Calculated properties

Compound  Symmetry  Method  Remark  Magnetic moment [Bohr magnetons per atom]
Ca2PI  R-3m  DFT-r2SCAN  -  0.00
Dy2NiIr  P21/m  DFT-r2SCAN  4f moments left out  0.00
Y2ZrPd3Al3  Amm2  r2SCAN+rVV10  -  0.00
ScZn2Ge  P4/mmm  r2SCAN+rVV10  -  0.00
HgCd2Se2S  Cmc21  DFT-HSE06  -  0.00
Ruddlesden-Popper Ba2SnO4  I4/mmm  r2SCANh  -  0.00
WAg8Ge7Si8P24  Cm  r2SCANh  the magnetic order is undecided  0.00
Ga8Sb7N  F-43m  r2SCAN+rVV10  -  0.00
Ba8Bi15VO48  P312  DFT-r2SCAN  -  0.00
Ta3NbC4  P-6m2  DFT-r2SCAN  -  0.00
CuTi4V7O28  P1  DFT-r2SCAN  the magnetic order is undecided  0.10
Mg4PdGa  I422  DFT-r2SCAN  -  0.00